DFT results

Q: What does HSE06 (partly with r²SCAN force constants) + T-matrix and Boltzmann transport give for Pt on Al's site in alpha-Al2O3 in R-3c (charge -3, Pt relaxed off the site, no free-carrier scattering, averaged over directions) (remark: the same calculation in r2SCAN missed its lab check on dopants that give free carriers; the defect's scattering is probably a little low; may not be converged in the phonon mesh)?
A: The defect concentration for a 10% reduction in lattice thermal conductivity at 300 K is 7.3e+18 cm⁻³ and the defect concentration for a 50% reduction in lattice thermal conductivity at 300 K is 1.1e+20 cm⁻³.

Q: What does r²SCAN give for an Ir atom occupying an Ti site in amorphous TiSi (arithmetic mean over sites) (remark: not checked against measurements; a learned potential made the glass; some hops differ from the host atom's; sites were chosen for an easy hop of the host's atom)?
A: The Eb(solute–V_Ti), neighbouring pair, positive for attraction is -0.42 eV and the Q − Q_self for the vacancy hop, with Ti as the self-diffusing atom (barrier difference less binding) is 0.17 eV.

Task: estimate the r²SCAN+rVV10 result for a surface O atom (bonded to Ga, and to Mo of the adsorbate; 1.3 Å below the adsorbate-free surface's top heavy atom; one of 2 alike) beside the adsorbed product of the step O-H* + O-MoF5* → (O)2MoF4* + HF (earlier: MoF6 binds at O-H and loses F as HF) on OH-terminated amorphous InGaZnO4 (6.9 OH nm⁻²) (surface concentration Γ = 0.86 nm⁻²) (remark: one small patch, and a learned potential made the glass; the surface is metastable, as it has a lower form; the product may have lower forms).
Answer: O–Ga bond length 2.08 angstrom and surface–adsorbate O–Mo bond length 1.74 angstrom

Q: What does r²SCAN give for H at an interstitial site in amorphous Sn-Zn oxide (Sn:Zn = 1:1 at. ratio) (S4 (155-atom structural model)) (remark: a learned potential made the glass; not checked against measurements)?
A: The all-O-site mean energy relative to the global minimum found, q = +1 is 0.90 eV and the energy scatter (1σ) over all O sites, charge +1 is 0.36 eV.

Q: What does r²SCAN+rVV10 give for an antiparallel bilayer of CdI2-type ZnBr2 in AbC CbA stacking (sites lettered from the bottom, anions in capitals) (remark: not checked against measurements)?
A: The total energy minus that of the AbC AcB-stacked structure is 53.67 meV per unit cell and the interlayer separation measured between the facing planes of atoms is 3.860 angstrom.

Q: What does LAK ΔSCF on r²SCAN geometries give for a Ga atom (with a share of the trapped electrons; neighbours O at 1.87, 1.93 and 1.97 Å; nearest metal Ga at 2.58 Å; 2.96 Å from the defect) at interstitial H (charge -1; as a hydroxyl; nearest metals Zn at 2.6 Å, Ga at 2.6 Å, Zn at 2.7 Å, Zn at 2.8 Å and Ga at 2.9 Å) in Ga-Zn-O in the amorphous phase (Ga:Zn at. ratio 1:1) (remark: not checked against measurements; a learned potential made the glass; metals trap two of the electrons; without the cell's charged background, about 0.2 eV higher per unit of positive charge)?
A: The gallium 2p core-level binding energy minus its mean value in the film without defects is -0.31 eV.

Task: estimate the HISS result for the As_N–F_N complex in wurtzite GaN (spin-polarized, total moment 0 μB at charge state +2 and 1 μB at charge state +1, not the lowest-energy structure but a metastable one at charge state +2) (remark: one charge is never the lowest (negative U); one vibration describes it poorly; from an extrapolated curve; such values missed their lab check).
Answer: Huang-Rhys parameter for charge state +1, from the relaxed geometry of charge state +2 49

Task: estimate the RPBE on r²SCAN geometries result for substitutional Cr on the Au site at the maximum of the generalized stacking fault energy (GSFE) curve for 1/6[11-2] slip on the (111) plane in Au in Fm-3m (remark: not checked against measurements).
Answer: E_seg at the site nearest the fault plane, negative for binding 0.061 eV and E_seg at the most stable site near the fault, negative for binding 0.002 eV

Task: estimate the r²SCAN+rVV10 result for an unsupported 6-cation-layer Hf0.5Zr0.5O2 (001) slab cleaved from the monoclinic P21/c phase (Hf and Zr in alternate planes, 2×1 cell, bare, doped with 2 Nd for Hf and 1 O vacancy per 53 Å² cell, dopants in the outermost cation layer at the face with the lower vacuum level before doping) (remark: not checked against measurements; includes a lasting rearrangement of the host).
Answer: mean change on doping in the bond vectors of cation layer 1, counted from the face with the higher vacuum level before doping 0.01 angstrom, mean change on doping in the bond vectors of cation layer 2, counted from the face with the higher vacuum level before doping 0.02 angstrom, mean change on doping in the bond vectors of cation layer 3, counted from the face with the higher vacuum level before doping 0.04 angstrom, mean change on doping in the bond vectors of cation layer 4, counted from the face with the higher vacuum level before doping 0.09 angstrom, mean change on doping in the bond vectors of cation layer 5, counted from the face with the higher vacuum level before doping 0.21 angstrom and mean change on doping in the bond vectors of cation layer 6, counted from the face with the higher vacuum level before doping 0.84 angstrom

Task: estimate the PBEsol ΔSCF on r²SCAN+rVV10 geometries result for an O atom (in C4H10AlO3; bonded to H and O; donating an H bond to O) of the adsorbed product of the step O-AlEt2* + O3 → O-AlEt(CH2CH2-OOOH)* (earlier: AlEt3 monomer binds at O-H and loses Et as C2H6) on α-cristobalite SiO2(101) surface with 4.9 single silanol groups per nm² (surface concentration Γ = 0.61 nm⁻²) (remark: its lab check passed, but had no case like this; the product may have lower forms; less sure, as electrons probably drifted into a level that the hole pulls down).
Answer: EB(O 1s) (adsorbate-free surface E_vac = 0, calibrated to one experimental line) 538.87 eV and O 1s relative binding energy (substrate line set to zero) 0.93 eV

Q: What does HSE06 on r²SCAN geometries give for a Ga atom (bonded to 4 O; 3.55 Å from the defect) at an O vacancy (charge 0; the missing O was bonded to 1 In and 2 Ga; nearest metals In at 1.5 Å, Ga at 1.8 Å, Ga at 2.5 Å, Ga at 3.0 Å and Ga at 3.6 Å) in In-Ga-O in the amorphous phase (In:Ga at. ratio 1:1) (remark: such values missed their lab check; a learned potential made the glass)?
A: The ⁷¹Ga quadrupole coupling C_Q (eQV_zz/h) is 15.3 MHz.

Q: What does r²SCAN+rVV10 give for fluorinated bixbyite Y2O3(111), with 3.1 bridging F per nm², after adsorbing 0.5 HF per nm² (1.94 nm² cell)?
A: The pre-modification mean Bader charge of surface O that becomes bonded to 1 added H is -1.46 e, the mean Bader charge of surface O bonded to 1 added H, after modification is -1.36 e, the ⟨d(O–Y)⟩ of the intact back bonds before modification for surface O bonded to 1 of the added H atoms is 2.209 angstrom and the final mean length of surviving O–Y back bonds at surface O coordinated by 1 added H is 2.444 angstrom.

Task: estimate the r²SCAN on HSE06 geometries result for the C_Ge–v_Ge complex in diamond-cubic Ge in Fd-3m (at the measured lattice, charge -2, spin 1, about Cs symmetry, nucleus: Ge with 4 Ge at 2.44 to 2.48 Å, 3.55 Å from the atom with the most spin, mean of 2 alike) (remark: the isotropic part lacks core polarization).
Answer: isotropic ⁷³Ge hyperfine constant -7.39 MHz and anisotropic ⁷³Ge hyperfine coupling constant b (A∥ = a + 2b) -1.41 MHz

Task: estimate the HISS result for the point defect Pd_Zr in baddeleyite (ZrO2) (N↑ − N↓ equivalent to 1 μB at q = -3 and 0 μB at q = -4) (remark: it has rearranged away from the named sites).
Answer: generalized coordinate change ΔQ, charge states -3/-4 12.54 amu^½ Å and largest atomic displacement between the -3 and -4 charge states 1.10 angstrom

Q: What does LAK on r²SCAN geometries give for a Ga atom (bonded to 5 O; 3.45 Å from the defect) at an O vacancy with one H 2.1 Å away (charge -1; as H on metal; the missing O was bonded to 3 Ga; the metals nearest to the vacant site are Ga at 1.5 Å, Ga at 1.7 Å, Ga at 2.5 Å, Ga at 3.5 Å and Zn at 3.5 Å) in Ga-Zn-O in the amorphous phase (Ga:Zn at. ratio 5:1) (remark: such values missed their lab check; a learned potential made the glass; metals trap two of the electrons)?
A: The ⁷¹Ga quadrupole coupling C_Q (eQV_zz/h) is 10.9 MHz.

Q: What does optB88-vdW//rev-vdW-DF2 give for the reaction CHCCH(CH)O* → CHCHO* + CHC* on Rh(100) (remark: the same calculation in rev-vdW-DF2 missed its lab check)?
A: The activation energy from the adsorbed reactant is 0.61 eV.

Task: estimate the r²SCAN + T-matrix and Boltzmann transport result for the point defect B_In in c-In2O3 (C2-symmetric In site, q = +3, 1 unpaired electron(s), off-centre B, no free-carrier scattering) (remark: this method missed its lab check on dopants that give free carriers; the defect's scattering is probably a little low; leaves out scattering by the defect's spin or reorientation).
Answer: κph (T = 300 K, n_def = 1 × 10¹⁷ cm⁻³) 13.4 W m-1 K-1, lattice thermal conductivity at 300 K for a defect concentration of 1 × 10¹⁸ cm⁻³ 13.4 W m-1 K-1, κ_lat(300 K) at a defect concentration of 1×10¹⁹ cm⁻³ 12.7 W m-1 K-1 and lattice contribution to the thermal conductivity at 300 K with 1 × 10²⁰ defects per cm³ 9.66 W m-1 K-1

Task: estimate the r²SCAN with semicore states result for a Zn atom (bonded to 4 O at 1.92 to 2.04 Å) in In-Zn-O in the amorphous phase (In:Zn at. ratio 1:1) (quenched sample no. 5, free of defects) (remark: such values missed their lab check; a learned potential made the glass).
Answer: C_Q (e²qQ/h) of ⁶⁷Zn 22.4 MHz

Task: estimate the DD-PBE0 on HSE06 geometries result for the C_O–S_O complex in monoclinic HfO2 (charge +1, spin 1/2, on the O site with 3 Hf at a mean 2.08 Å and the O site with 3 Hf at a mean 2.08 Å, about C1 symmetry, nucleus: Hf with 6 O at 2.03 to 2.27 Å, 1 C at 2.25 Å and 1 S at 3.22 Å, 2.25 Å from the atom with the most spin) (remark: the isotropic part lacks core polarization).
Answer: Hf-177 isotropic HFCC 18.4 MHz and ¹⁷⁷Hf dipolar HFC A_dip (A∥ = A_iso + 2A_dip) 3.16 MHz

Q: What does r²SCAN give for Re-doped Σ3 (111)[1-10] symmetric tilt grain boundary of fcc Cu (solute on the Cu site 2.1 Å away from the interface plane, boundary area of 0.66 nm² per solute atom) (remark: this method missed its lab check)?
A: The dopant or impurity segregation energy, bulk Cu substitutional site as zero (negative if trapped) is 0.00 eV.

Task: estimate the r²SCAN result for an O atom (bonded to 4 In; 2.92 Å from the defect) at an O vacancy (charge +2; the missing O was bonded to 3 In and 1 Ga; nearest metals In at 2.2 Å, In at 2.3 Å, Ga at 2.4 Å, In at 2.5 Å and In at 3.3 Å) in amorphous In-Ga-Zn-O (In:Ga:Zn = 2:1:1) (remark: such values missed their lab check; a learned potential made the glass).
Answer: ¹⁷O quadrupole coupling C_Q (eQV_zz/h) 2.86 MHz and EFG asymmetry parameter η 0.46

Task: estimate the PBEsol on r²SCAN geometries result for Os migration by the vacancy mechanism in ZrN in Fm-3m (on N's site, paired with a vacancy of N) (remark: the same calculation in r2SCAN missed its lab check).
Answer: activation energy of diffusion at a fixed vacancy concentration 3.13 eV

Q: What does ωB97M-V//ωB97X-D3(BJ) give for the gas-phase dissociative ionization e⁻ + CrO2H(NMe2) → CrO2(NMe2)⁺ + H + 2 e⁻ (remark: not checked against measurements; unsure, as CCSD(T) disagrees; the double hybrid and the other functionals disagree; spin-contaminated)?
A: The thermochemical threshold Eth(0 K) is 11.06 eV.

Q: What does ωB97M-V/SMD//B3LYP-D4 give for the third transition state in the aqueous cleavage of the Si-O bond of Si(C6H5)(OH)2-OSiH3 (a cluster model of a low-k film or a silane's monolayer) by HF (3 further explicit waters, etchant at 1 mol/L, associative path; at this point: Si-O breaks)?
A: The Si-O WBO (bond to leaving group) is 0.18, the IAO partial charge of the central Si is 1.86 e and the IAO atomic charge on the departing O atom is -0.88 e.